[MACE-MPA-0 (machine-learned potential)] intermetallic Rh₃Pt₆ZnCd₂ in #12: polycrystalline transverse sound velocity = 2.142 km s⁻¹, Debye temperature ΘD from the average sound velocity = 287.1 K
[PBEsol] intermetallic FeIr₄ in #166: polycrystalline transverse sound velocity = 3.197 km s⁻¹, Debye temperature ΘD from the average sound velocity = 442.8 K
[PET-OMat-S (machine-learned potential)] Mg₄SnSiO₈ in #216: polycrystalline transverse sound velocity = 4.444 km s⁻¹, Debye temperature ΘD from the average sound velocity = 667.3 K
[SevenNet-l3i5 (machine-learned potential)] intermetallic Nb₈TaW₃ in #12: polycrystalline transverse sound velocity = 1.746 km s⁻¹, Debye temperature ΘD from the average sound velocity = 225.6 K
[PET-OMat-S (machine-learned potential)] Na₃La₂AcTe₆ (sodium lanthanum actinium telluride) in #12: polycrystalline transverse sound velocity = 1.648 km s⁻¹, Debye temperature ΘD from the average sound velocity = 165.3 K
[PBEsol] Cs₂RbKH₄ (cesium rubidium potassium hydride) in #65: polycrystalline transverse sound velocity = 1.671 km s⁻¹, Debye temperature ΘD from the average sound velocity = 181.4 K
[PET-MAD-S 1.6 (machine-learned potential)] Cu₂HgSnSe₂STe in #8: polycrystalline transverse sound velocity = 1.769 km s⁻¹, Debye temperature ΘD from the average sound velocity = 202.0 K
[r2SCAN] intermetallic Ba₄Zn₅Bi in #12: polycrystalline transverse sound velocity = 1.469 km s⁻¹, Debye temperature ΘD from the average sound velocity = 155.0 K
[SevenNet-0 (machine-learned potential)] intermetallic Y₃AgAuIn in #139: polycrystalline transverse sound velocity = 1.238 km s⁻¹, Debye temperature ΘD from the average sound velocity = 143.3 K
[rVV10] Tl3TeI in C2/m: polycrystalline transverse sound velocity = 0.866 km s⁻¹, Debye temperature ΘD from the average sound velocity = 85.81 K
[PET-OMat-S (machine-learned potential)] Nb2MoIn9 in Fmmm: polycrystalline transverse sound velocity = 1.977 km s⁻¹, Debye temperature ΘD from the average sound velocity = 238.3 K
[HSE06] NbNiSi₂ (niobium nickel silicide) in #129: polycrystalline transverse sound velocity = 4.553 km s⁻¹, Debye temperature ΘD from the average sound velocity = 628.2 K
[LDA] CuAgHgSiTe4 in I-4: polycrystalline transverse sound velocity = 1.717 km s⁻¹, Debye temperature ΘD from the average sound velocity = 188.0 K
[PBEsol] LaGaSe2 in P21: polycrystalline transverse sound velocity = 2.422 km s⁻¹, Debye temperature ΘD from the average sound velocity = 277.3 K
[PBEsol] Fe2Zn2Ge in P-3m1: polycrystalline transverse sound velocity = 2.522 km s⁻¹, Debye temperature ΘD from the average sound velocity = 349.1 K
[PBEsol] HgGa₂PbCl₄ (mercury gallium lead chloride) in #12: polycrystalline transverse sound velocity = 1.266 km s⁻¹, Debye temperature ΘD from the average sound velocity = 142.3 K
[PBEsol] IrRh3Cu in Cm: polycrystalline transverse sound velocity = 3.171 km s⁻¹, Debye temperature ΘD from the average sound velocity = 444.8 K
[LDA] AlTlBiAsTe₄ in #10: polycrystalline transverse sound velocity = 1.942 km s⁻¹, Debye temperature ΘD from the average sound velocity = 209.0 K
[PBEsol] Ba₂CaMgZn₂Se₆ in #12: polycrystalline transverse sound velocity = 1.906 km s⁻¹, Debye temperature ΘD from the average sound velocity = 214.6 K
[PBEsol] Rb₂PdO₂ (rubidium palladium oxide) in #36: polycrystalline transverse sound velocity = 1.743 km s⁻¹, Debye temperature ΘD from the average sound velocity = 223.1 K
[GFN1-xTB (tight binding)] Ag₂HgBr₂I₂ in #1: polycrystalline transverse sound velocity = 1.018 km s⁻¹, Debye temperature ΘD from the average sound velocity = 103.0 K
[PBEsol] Ga2AlN2P in Cm: polycrystalline transverse sound velocity = 4.182 km s⁻¹, Debye temperature ΘD from the average sound velocity = 580.2 K
[PBEsol] LaLu3Te4F4 in Imm2: polycrystalline transverse sound velocity = 2.288 km s⁻¹, Debye temperature ΘD from the average sound velocity = 276.8 K
[PET-OMat-S (machine-learned potential)] Y₂Ni₄Si₂AsP in #38: polycrystalline transverse sound velocity = 3.239 km s⁻¹, Debye temperature ΘD from the average sound velocity = 436.5 K